Computed values

When the (001) face of Ag₅Se₄ [I4/m] (film 8.6 angstroms in thickness) is calculated with vdW-DF-C09, the work function φ is 5.36 eV. When the (10-10) face of Ca₃NiIn₃Ge₂ [P-62m] (film 12.6 angstroms in thickness) is calculated with r2SCAN meta-GGA, the work function φ is 3.25 eV. When a (10-10)-oriented film of Hf₆Sn₂Ge (~13 Å thick, indexed on the ordered crystal's axes, outermost Sn replaced by Pb) is calculated with DFT (PBEsol), the work function φ is 4.03 eV. We ran DFT (PBEsol) on the (110) face of Zr₂Ti₂VN₅ [I4mm] (film 4.4 angstroms in thickness) and found that its work function φ is 2.64 eV. When the (110) surface of TiAu2Al [Fm-3m] (11.3 Å film) is calculated with HSE06 hybrid DFT, the work function φ is 4.67 eV. When the (110) surface of Au8Zn2Sn [C2/m] (7.7 Å film) is calculated with HSE06 hybrid DFT (remark: doubtful: the cells may differ in a second way, such as a distortion that only some of them made, so their differences needn't come from the stated change), the work function φ is 4.43 eV. When the (110) surface of MnCoPtGa [F-43m] (6.3 Å film) is calculated with HSEsol, the work function φ is 4.80 eV. We ran BLYP on the (11-20) surface of ScNbC2 [P63/mmc] (8.0 Å film) and found that its work function φ is 2.83 eV. When the (100) face of PdAgF₄ [C2/m] (film 14.3 angstroms in thickness) is calculated with r2SCAN meta-GGA, the work function φ is 6.57 eV. When the (10-10) face of Pd₆Ge₂As [P-62m] (film 5.9 angstroms in thickness) is calculated with HSE03, the work function φ is 4.53 eV. We ran HSE06 hybrid DFT on the (010) face of Zr₂NiSi₂ [C2/m] (film 7.7 angstroms in thickness) and found that its work function φ is 4.07 eV. We ran HSE03 on the (100) face of Ta₃Ge₂ [P4/mbm] (film 10.2 angstroms in thickness) and found that its work function φ is 4.44 eV. We ran HSEsol on the (100) face of LaRuNAs [P4/nmm] (film 4.0 angstroms in thickness) and found that its work function φ is 3.22 eV. When a (010)-oriented film of CrRh₂ (~14 Å thick ({10-10} of the parent hexagonal lattice)) is calculated with DFT (PBEsol), the work function φ is 5.11 eV. We ran r2SCAN meta-GGA on the (100) surface of Rh2Sb [Pnma] (11.4 Å film) and found that its work function φ is 4.42 eV. We ran DFT (PBEsol) on the (110) face of CuAlGe [F-43m] (film 8.1 angstroms in thickness) and found that its work function φ is 4.52 eV.